Crystal, Space group, Case, Method, Remark, Result
bcc Mo(110) / about 7 Å of melt-quenched MoO2 / bcc W(110) junction, -, "the lowest in energy of 3 small samples, listed from the bottom up, strained by up to 0.3%, close-packed rows parallel", PBEsol + Landauer transport, the same calculation in r2SCAN missed its lab check on sharp joins of pure metals; a learned potential made the glass; the film has reacted with the leads, specific resistance 6.87 fΩ m²; mean electron reflection probability (incident from the lower Mo) 89.2 %; mean electron reflection probability (incident from the upper W) 86.0 %; Landauer conductance per area 0.1275 ×10¹⁵ S/m²
gaseous CF3CH2I, -, "name: 1,1,1-trifluoro-2-iodoethane", ωB97M-V//ωB97X-D3(BJ), -, I 5p share of the orbital emptied by vertical ionization 97 %; root-mean-square radius of the orbital emptied by vertical ionization 1.5 Å
oxygen vacancy with incorporated chlorine near the interface between amorphous SiO2 and the amorphous InGaZnO4 beneath it, -, 1.2 angstroms inside the InGaZnO4 (amorphous) from interface 2, TASK, one site in one model; one charge is only metastable; the glass itself may hold the carrier; the same calculation in HSE06 missed its lab check, transition level above valence band of amorphous InGaZnO4 (+1/0) 2.58 eV; transition level above valence band of amorphous InGaZnO4 (+1/-1) 2.72 eV; transition level above valence band of amorphous InGaZnO4 (0/-1) 2.87 eV
gaseous La(iPr-fmd), -, "name: (N,N'-diisopropylformamidinato)lanthanum", B2GP-PLYP-D3(BJ)//ωB97X-D3(BJ), not checked against measurements; a ground state's spin is unsure, vertical ionization energy 4.57 eV; adiabatic ionization energy (the cation is rearranged) 4.52 eV
"amorphous SiO2 (OH/Si = 1/6, modeled as Si36O75H6)", -, "reaction Si-O + H2 → Si-H + H-O of one molecule with one Si-O bond, one representative site, d(Si–O) = 1.61 Å, ∠Si–O–Si = 157°, attacked Si bound to 4 O, leaving O to 2 Si", rev-vdW-DF2 on r²SCAN+rVV10 geometries, "barely checked against measurements; the glass is a bond-switching model; probably about 0.2 eV too low, to judge by coupled cluster on molecules", transition-state energy (relative to the free gas and the empty glass) 2.43 eV; activation barrier (from the molecule's lowest state beside the bond) 2.06 eV
orthorhombic dinickel silicide, "Pnma, orthorhombic", "geometry optimized at the r²SCAN level, axis convention b < a < c", r2SCAN, -, ballistic conductance per area (across the (001) plane) 0.601 ×10¹⁵ S/m²; ballistic conductance per area (across the (100) plane) 0.676 ×10¹⁵ S/m²; ballistic conductance per area (across the (010) plane) 0.642 ×10¹⁵ S/m²; ballistic conductance per area (across the (110) plane) 0.671 ×10¹⁵ S/m²; ballistic conductance per area (across the (101) plane) 0.674 ×10¹⁵ S/m²; ballistic conductance per area (across the (011) plane) 0.636 ×10¹⁵ S/m²
orthorhombic Rh2Si, "Pnma, orthorhombic", missing Si atom (VSi), RPBE, the same calculation in r2SCAN missed its lab check on diffusion in compounds, effective formation energy (stoichiometric crystal at 300 °C) 1.35 eV
amorphous indium zinc oxide with an atomic In:Zn ratio of 1:1, -, "O atom (bonded to 4 Zn; 3.35 Å from the defect) at an O vacancy holding one H (charge +1; as H on metal; the missing O was bonded to 3 In and 1 Zn; nearest metals Zn at 1.9 Å, In at 2.2 Å, In at 2.6 Å, In at 2.7 Å and Zn at 2.7 Å)", HSE06 on r²SCAN geometries, "such values missed their lab check; a learned potential made the glass; the sign means little, as η is near 1", quadrupole coupling C_Q of ¹⁷O 2.37 MHz
the product complex of the gas-phase ligand exchange MoI4 + AlH3 → MoHI3 + AlH2I, -, triplet, ωB97X-D3(BJ), -, entropy at 298 K and 1 bar relative to the separated reactants -127.8 J/(mol K); Mo-Al distance (additional bond between the two reactants) 2.88 Å; Mo-Al Mayer bond order (additional bond between the two reactants) 0.28; Mo-H distance (additional bond between the two reactants) 1.78 Å; Mo-H Mayer bond order (additional bond between the two reactants) 0.48; I-Al distance (additional bond between the two reactants) 2.61 Å
isolated neutral N–W diatomic system, -, "lowest electronic state found, head-on collision, vs. center-of-mass energy", scalar-relativistic CCSD(T), not checked against measurements, distance of closest approach (at 1000 eV) 0.4589 Å; distance of closest approach (at 3000 eV) 0.3095 Å
4H-SiC (P63mc) with As on 6.25% of the Si sites (3.0×10²¹ cm⁻³), -, "periodic array of neutral dopants, site beside 4 C (quasi-cubic), at the undoped r2SCAN lattice, site symmetry 3m, no spin-orbit coupling", TASK on r²SCAN geometries, "not checked against measurements; another form is close in energy, and other methods may prefer it", number of free electrons per dopant 1
amorphous InGaZnO4 (cooled at 270 K/ps), -, "Zn atom (neighbours O at 1.92, 1.92, 1.95 and 2.11 Å; H at 1.70 Å; nearest metal Ga at 2.74 Å; 1.7 Å from the defect) at interstitial H (charge 0; as H on metal; nearest metals Zn at 1.7 Å, Ga at 2.4 Å, Zn at 2.5 Å, Ga at 2.8 Å and In at 3.0 Å)", HSE06 on r²SCAN geometries, a learned potential made the glass; the structure isn't a minimum in HSE06; this form is never the stable one in HSE06, net s spin on the atom (in its PAW sphere) -0.009 electrons; net p spin on the atom (in its PAW sphere) 0.004 electrons; net d spin on the atom (in its PAW sphere) 0.073 electrons
"OH-terminated SiO2(101) (α-cristobalite, single silanols, 4.9 OH nm⁻²)", -, "etch step (*O)Si(OH)3 + HF(g) → *OH + SiF(OH)3(g) (HF breaking the last Si-O back bond; once the site has reacted with 2 H2O), simulation cell of 1.63 nm²", transition-state theory on RPBE//r²SCAN+rVV10, r2SCAN+rVV10 missed its lab check on barriers, "log10 of the rate of crossing the barrier in s⁻¹ (from the gas at 1 Torr, per free site, 250 °C) -10.4; log10 of the rate of crossing the barrier in s⁻¹ (from the gas at 1 Torr, per free site, 600 °C) -5.6; log10 of the rate constant of crossing the barrier in s⁻¹ (from the adsorbed state, 25 °C) -15.9; log10 of the rate constant of crossing the barrier in s⁻¹ (from the adsorbed state, 250 °C) -3.9; log10 of the rate constant of crossing the barrier in s⁻¹ (from the adsorbed state, 600 °C) 2.6"
the gas-phase dissociative ionization e⁻ + TMDSO → CH3SiH(O)CH3 + SiHMe2⁺ + 2 e⁻, -, "parent molecule: 1,1,3,3-tetramethyldisiloxane", ωB97M-V//ωB97X-D3(BJ), not checked against measurements, thermochemical threshold energy at 0 K 12.35 eV
the 180° domain wall on (11-20) in wurtzite MgSe, -, the armchair inversion boundary, r2SCAN, not checked against measurements, wall energy 88.2 mJ/m²; barrier for the whole wall to move one step 96.2 mJ/m²; change in polarization across the wall 100.4 μC/cm²
HCOOH* → CHOH* + O* on ethylbenzene-precovered Mo(110) (1.7 molecules/nm²), -, "1.75 nm² cell, PhEt: ethylbenzene", r²SCAN+rVV10//rev-vdW-DF2, not checked against measurements; the search may have missed a lower arrangement of the layer, reaction energy (each species adsorbed separately) -1.15 eV
gallium(III) nitride, -, "Li-for-Ga substitution (LiGa), N_defect = 1e20 cm^-3, charge state -2, free-carrier scattering omitted", HSE06 (partly with r²SCAN force constants) + T-matrix and Boltzmann transport, the same calculation in r2SCAN missed its lab check on dopants that give free carriers, mean phonon-defect scattering rate from the mass change alone (1 THz) 0.033 ns⁻¹; mean phonon-defect scattering rate from the mass change alone (1.5 THz) 0.16 ns⁻¹; mean phonon-defect scattering rate from the mass change alone (2 THz) 0.49 ns⁻¹; mean phonon-defect scattering rate from the mass change alone (3 THz) 2.2 ns⁻¹; mean phonon-defect scattering rate from the mass change alone (4 THz) 6.6 ns⁻¹; mean phonon-defect scattering rate from the mass change alone (6 THz) 42 ns⁻¹
"Hf(OiPr)4 adsorbed on Si(100)-(2×1), with one Cl on each dimer atom", -, "coverage 0.42 per nm², intact", r²SCAN+rVV10, -, net Bader charge on the adsorbate 0.01 e; vacuum level shift on adsorption -0.24 eV
isolated neutral La–Pt diatomic system, -, "lowest electronic state found, positive when Pt carries the partial positive charge", scalar-relativistic r²SCAN, -, dipole moment (0.4 Å apart) -3.68 D; dipole moment (0.45 Å apart) -3.15 D; dipole moment (0.5 Å apart) -1.19 D; dipole moment (0.6 Å apart) -3.12 D; dipole moment (0.7 Å apart) -2.35 D; dipole moment (0.8 Å apart) 3.44 D
α-quartz germanium oxide, "P3_121, trigonal", "missing Ge atom (VGe), most favourable atomic arrangement for each defect charge", DD-r²SCAN, depends on the cell's size; not checked against measurements, lowest principal value of the elastic dipole (positive if it expands the crystal) (charge 0) -22.0 eV; middle principal value of the elastic dipole (positive if it expands the crystal) (charge 0) 3.2 eV; highest principal value of the elastic dipole (positive if it expands the crystal) (charge 0) 7.3 eV
gaseous GeHMe⁺, -, "doublet, cation of: hydrido(methyl)germanium", ωB97X-D3(BJ), -, zero-point energy 1.135 eV; lowest harmonic wavenumber 134 cm-1; highest harmonic wavenumber 3203 cm-1
conversion of adsorbed MoO(NH3)Cl2 to adsorbed MoO(HCl)(NH2)Cl on Mo/N-terminated β-Mo2N(001), -, -, harmonic transition-state theory on RPBE//rev-vdW-DF2, "only an estimate, as no saddle converged", log10 of the forward rate constant in s⁻¹ (200 °C) -6.7; log10 of the forward rate constant in s⁻¹ (300 °C) -3.3; log10 of the forward rate constant in s⁻¹ (400 °C) -0.9; log10 of the backward rate constant in s⁻¹ (300 °C) 7.8
gaseous Ni(CO), -, name: carbonylnickel, PBE0-D3(BJ)//ωB97X-D3(BJ), the double hybrid and the other functionals disagree, adiabatic ionization energy 7.32 eV
the gas-phase dissociation CoCp(OH2)⁺ → CoCp⁺ + H2O, -, -, ωB97M-V//ωB97X-D3(BJ), not checked against measurements, dissociation energy at 0 K 1.68 eV